Computed values

- hydroxylated α-cristobalite SiO2(101) (4.9 OH/nm², single silanols), etch step (*CH2)SiF(CH3)2 + HF(g) → *CH3 + SiF2(CH3)2(g) (HF breaking the last Si-C back bond), supercell cross-section 1.63 nm²: transition-state theory on r²SCAN+rVV10 (remark: this method missed its lab check on barriers) log10(r/s⁻¹) for barrier crossing per vacant site from the gas at 1 Torr and 25 °C -15.6, log10(r/s⁻¹) for barrier crossing per vacant site from the gas at 1 Torr and 250 °C -7.7, log10(r/s⁻¹) for barrier crossing per vacant site from the gas at 1 Torr and 600 °C -3.4, log₁₀[k(25 °C)/s⁻¹] for reaction from the adsorbed complex -11.3, log₁₀[k(250 °C)/s⁻¹] for reaction from the adsorbed complex -1.1, log₁₀[k(600 °C)/s⁻¹] for reaction from the adsorbed complex 4.3